Calculated properties

| Crystal | Symmetry | Case | Theory | Remark | Result | measured |
|---|---|---|---|---|---|---|
| Mn6SiGeC2 | I-42m, #121 | - | PBEsol | doubtful | net magnetic moment μ 0.17 μ_B/atom | - |
| TaW3C2N2 | Cm | - | PBEsol | - | average volume per atom 10.3 Å³ per atom | - |
| Ga4Al2P3As3 | Pm, #6 | uniaxially strained by +3.6% along [100] | PET-OMat-S (machine-learned potential) | - | average volume per atom 22.7 Å³ per atom | - |
| Au2CuSnTe4 | I-42m | - | vdW-DF2 | - | electronic density of states near the Fermi level (within about 0.2 eV) 0.456 states/eV per atom | - |
| LaAlS3 | R-3c, #167 | uniaxially strained by +3% along [1-100] | MN15 | doubtful: the cells may differ in a second way, such as a distortion that only some of them made, so their differences needn't come from the stated change | calculated energy band gap 4.13 eV | - |
| HfPd2Se6 | C2/m | +2% biaxial strain in the (010) plane, other dimensions held | r2SCAN+rVV10 | - | calculated lowest direct bandgap 0.674 eV | - |
| Nb2Rh2TlSb | I-42d, #122 | - | r²SCAN | - | average volume per atom 19.7 Å³ per atom | - |
| copper molybdate (CuMoO4) | Cmcm, #63 | uniaxially strained by +2.4% along [100] | HLE16 | - | net magnetic moment μ 0.17 μ_B/atom | - |
| Mo5Pt3Ni2 | Cm, #8 | at 10 GPa | r²SCAN | - | average volume per atom 13.9 Å³ per atom | - |
| LiSb3O4Br2 | Amm2, #38 | +2% equibiaxial strain in (100) | r²SCAN | - | electron effective mass m* 0.55 m0 | - |
| AlAsS4 | I-4 | - | RPA@r2SCAN | doubtful: it includes the strain energy of another functional's geometry | formation energy -0.68 eV atom⁻¹ | - |
| WNb2 | P-1, #2 | - | PET-MAD-S 1.6 (machine-learned potential) | - | formation energy -0.03 eV atom⁻¹ | - |
| SrAg6Si2 | P4/mmm | - | WC | - | electronic density of states near the Fermi level (within about 0.2 eV) 0.303 states/eV per atom | - |
| hexagonal yttrium disilicide | - | strained +2.25% in shear between [1-100] and [11-20] | SOGGA | - | electronic density of states near the Fermi level (within about 0.2 eV) 0.576 states/eV per atom; mean Fermi velocity ⟨vF⟩ 6.875 10⁵ m/s | - |
| Co2NiPt2 | R3m, #160 | - | PBEsol | - | electronic density of states near the Fermi level (within about 0.2 eV) 1.738 states/eV per atom; spin polarization around the Fermi energy -75.05 %; maximum site-projected spin moment 1.945 Bohr magnetons | - |
| Hf3ZrNi4Ga2Sb2 | C2, #5 | uniaxially strained by +2.4% along [001] | HSE06 | - | average volume per atom 17.8 Å³ per atom | - |
| SrSn2Te3 | P-3m1, #164 | - | HSE12 | without LO-TO splitting | highest phonon wavenumber at q = 0 (without LO–TO splitting) 145 cm-1 | - |
| Cd4STe3 | R3m, #160 | - | r²SCAN | - | B0 44 GPa | - |
| HfTi3C4 | Pmmm | - | PBEsol | - | average volume per atom 10.9 Å³ per atom | - |
| MgCdCoAs2O8 | P1, #1 | - | r²SCAN | doubtful | mh* (harmonic average over directions) 5.253 m0 | - |
| SbO2IF8 | P21/c, #14 | at 2 GPa | PET-MAD-S 1.6+D3(BJ) (machine-learned potential) | - | lowest ω_opt(Γ) (< 0 if imaginary) 48.09 cm-1 | - |
| hexagonal cadmium sulfide | - | - | LDA | - | elastic tensor component C33 115.4 GPa; elastic tensor component C44 14.85 GPa; νH 0.395; polycrystalline longitudinal sound velocity 4.420 km s⁻¹; isotropic aggregate VS 1.843 km s⁻¹; Debye temperature from elastic wave velocities 216.2 K | C33 93.7 GPa (300 K), C44 14.7 GPa (hexagonal, single crystal, 293 K, ultrasonic), Poisson's ratio 0.38, longitudinal speed of sound 4.5 km/s (300 K), transverse speed of sound 1800 m/s (hexagonal, point group 6mm, single crystal, shear mode), Debye temperature 215 K (hexagonal) |
| BaCdPt | P4/nmm | +2.4% biaxial strain in the (001) plane | PBEsol | - | average volume per atom 26.8 Å³ per atom | - |
| TaCo3Al2 | P4/mmm, #123 | - | r²SCAN | - | B0 214 GPa | - |